crystal, symmetry, case, theory, remark, defect formation enthalpy ΔHf [eV]
PaYO4, No. 141, "neutral interstitial Li atom, 24-atom supercell, referenced to the pure elements", MACE-MPA-0 (machine-learned potential), -, 0.76
Sc6In2GaN9, P-31m, "neutral N vacancy (site 1 of 3), 36-atom cell, from the pure elements", PBEsol, doubtful: it includes the strain energy of another functional's geometry, 2.76
germanium monosulfide (GeS), No. 160, "neutral S vacancy, 32-site supercell, μ_Ge at the Ge-rich limit", WC, doubtful, 1.55
Zn2CdMgO4, No. 1, "neutral Zn self-interstitial, 32-atom supercell, referenced to the pure elements", PBE, doubtful: it includes the strain energy of another functional's geometry, 3.20